Task: estimate the PBE result for BaNCSCl (P21/m) (+3% uniaxial strain along [010], other dimensions held).
Answer: mean distance to the nearest neighbour 2.028 Å, shortest distance from Ba to its first shell of neighbours 2.914 Å and longest distance from Ba to its first shell of neighbours 3.698 Å

Task: estimate the PBE+D3 result for orthorhombic Pb$_{3}$C$_{2}$Ge (Imm2, orthorhombic) (remark: without LO-TO splitting).
Answer: highest zone-center phonon frequency 456 cm⁻¹

Task: estimate the MACE-MPA-0 (machine-learned potential) result for tetragonal ordered W$_{0.75}$Mo$_{0.25}$O$_{3}$ (P4, tetragonal) (remark: without LO-TO splitting).
Answer: highest zone-center phonon frequency 1022 cm⁻¹

Q: What does PET-MAD-S 1.6 (machine-learned potential) give for rhombohedral ordered Sc$_{0.75}$In$_{0.25}$N (R-3m, rhombohedral) (-4.5% strain along the [0001] axis, no transverse cell relaxation)?
A: The energy relative to the unstrained cell is 30.65 meV/atom and the uniaxial stress, positive in tension is -19.40 GPa.

Q: What does MACE-MPA-0 (machine-learned potential) give for monoclinic ordered Ga$_{1.5}$Al$_{0.5}$O$_{3}$ (Cm, monoclinic)?
A: The volume is 10.5 Å³ per atom.

Task: estimate the HSE06 result for tetragonal TiO$_{2}$ (P4$_{2}$/nmc, tetragonal) (fixed ZrO$_{2}$ cell).
Answer: computed band gap 3.08 eV
Experimentally, unstrained TiO2 (anatase, I41/amd) has a band gap of 3.23 eV.

Q: What does AM05 give for rhombohedral BaTiO3 (R3m)?
A: The computed band gap is 2.36 eV.
In the lab, BaTiO3 (tetragonal perovskite) shows a band gap of 3.2 eV (approximate value).

Q: What does PBE+D3 give for tetragonal InAg (P4mm, tetragonal) (initially P4mm) (remark: doubtful: it includes the strain energy of another functional's geometry)?
A: The formation energy is 0.00 eV per atom.

Task: estimate the rSCAN result for tetragonal Sc$_{2}$MgO$_{4}$ (I4/mmm, tetragonal).
Answer: computed smallest direct gap 3.479 eV

Task: estimate the HSE06@PBE result for rhombohedral AsI$_{3}$ (R-3, rhombohedral) (-0.8% uniaxial strain parallel to [1-100]).
Answer: computed smallest direct gap 2.912 eV

Task: estimate the GW (G0W0 from PBE) result for rhombohedral TaLaBa$_{2}$O$_{6}$ (R-3, rhombohedral) (P = 16 GPa).
Answer: computed band gap 5.09 eV

Task: estimate the r2SCANh result for trigonal Sn$_{2}$MgSSe$_{2}$ (P-3m1, trigonal).
Answer: computed smallest direct gap 0.596 eV